First-principles data

MnFe2ZnN (P4/mmm, #123); DFT-r2SCAN; aggregate shear-wave velocity VS: 2.933 km s⁻¹; ΘD (elastic): 435.5 K
Ba2CaMgGe2 (Pmc21, #26); PET-OMAD-S (machine-learned potential); aggregate shear-wave velocity VS: 2.166 km s⁻¹; ΘD (elastic): 230.6 K
Fe12SiGe3 (Pm-3m, #221); SevenNet-0 (machine-learned potential); aggregate shear-wave velocity VS: 2.129 km s⁻¹; ΘD (elastic): 316.2 K
Nb4CoPt3Ge4 (Pm, #6); SevenNet-l3i5 (machine-learned potential); aggregate shear-wave velocity VS: 2.077 km s⁻¹; ΘD (elastic): 277.9 K
Rb2SrZn2Se2S2 (Cm, #8); MACE-MPA-0 (machine-learned potential); aggregate shear-wave velocity VS: 1.823 km s⁻¹; ΘD (elastic): 196.4 K
Co2Ni2InSnSb2 (Pmm2, #25); SevenNet-0 (machine-learned potential); aggregate shear-wave velocity VS: 1.988 km s⁻¹; ΘD (elastic): 257.9 K
Pd4PtAg3 (Pm, #6); EAM (force field); aggregate shear-wave velocity VS: 1.864 km s⁻¹; ΘD (elastic): 251.6 K
CuAgP2Se2 (Pmc21, #26); PET-OMat-S (machine-learned potential); aggregate shear-wave velocity VS: 1.941 km s⁻¹; ΘD (elastic): 233.4 K
Mg10SeSTe8 (C222); PET-OMat-S+D3(BJ) (machine-learned potential); aggregate shear-wave velocity VS: 1.784 km s⁻¹; ΘD (elastic): 190.6 K
K4Li2AlGaP4 (I222, #23); PET-OMAD-S (machine-learned potential); aggregate shear-wave velocity VS: 2.919 km s⁻¹; ΘD (elastic): 340.1 K
LiAg3Pb4Te4F4 (I-42m); PET-MAD-S 1.6 (machine-learned potential); aggregate shear-wave velocity VS: 1.373 km s⁻¹; ΘD (elastic): 162.7 K
Ca2Mg3InZn8 (P-4m2, #115); PET-MAD-S 1.6 (machine-learned potential); aggregate shear-wave velocity VS: 2.219 km s⁻¹; ΘD (elastic): 276.8 K
YLu5Ru4Ni2 (I4/mmm, #139); PET-OMat-S (machine-learned potential); aggregate shear-wave velocity VS: 2.105 km s⁻¹; ΘD (elastic): 265.0 K
WPt3CuAg (I4/mmm); PET-OMAD-S (machine-learned potential); aggregate shear-wave velocity VS: 2.115 km s⁻¹; ΘD (elastic): 288.1 K
Cd2Zn3S4Se (Imm2, #44); DFT-PBEsol; aggregate shear-wave velocity VS: 2.288 km s⁻¹; ΘD (elastic): 273.3 K
Ga4AsP2Bi (P-42m, #111); PET-OMat-S+D3(BJ) (machine-learned potential); aggregate shear-wave velocity VS: 2.602 km s⁻¹; ΘD (elastic): 299.9 K
AgLiCdSiSe2S2 (P1); PET-OMAD-S+D3(BJ) (machine-learned potential); aggregate shear-wave velocity VS: 1.860 km s⁻¹; ΘD (elastic): 224.5 K
SrAlGaS4 (I222); PET-OMat-S (machine-learned potential); aggregate shear-wave velocity VS: 2.608 km s⁻¹; ΘD (elastic): 298.4 K
TaNbNiSi2 (Cm, #8); DFT-r2SCAN; aggregate shear-wave velocity VS: 3.899 km s⁻¹; ΘD (elastic): 533.8 K
Sc2Hf3ZrAl6 (Imm2); PET-OMAD-S (machine-learned potential); aggregate shear-wave velocity VS: 2.862 km s⁻¹; ΘD (elastic): 357.7 K
ScInGa2O6 (Imm2, #44); MACE-MPA-0 (machine-learned potential); aggregate shear-wave velocity VS: 3.583 km s⁻¹; ΘD (elastic): 525.6 K
Pt2CoPdNi12 (Fmm2); EAM (force field); aggregate shear-wave velocity VS: 2.393 km s⁻¹; ΘD (elastic): 355.2 K
CdAlInO4 (Imma, #74); DFT-PBEsol; aggregate shear-wave velocity VS: 3.078 km s⁻¹; ΘD (elastic): 447.9 K
Rh4As4TeSe3 (R3, #146); PET-OMAD-S (machine-learned potential); aggregate shear-wave velocity VS: 2.957 km s⁻¹; ΘD (elastic): 374.6 K